Calculated properties

Formula; Case; Method; Length of the breaking Si-Cl bond in the transition state [Å]; ν_imag of the transition state (magnitude, slab frozen) [cm⁻¹]; net Bader charge of the adsorbate at the transition state [e]; ZPVE correction to the forward barrier height [eV]
SiH3Cl* dissociation into SiH3* and Cl* on Si-terminated Mo3Si(110) with 5.9 preadsorbed I atoms per nm²; 1.35 nm² cell; rev-vdW-DF2; 2.95; 116; -0.60; -0.03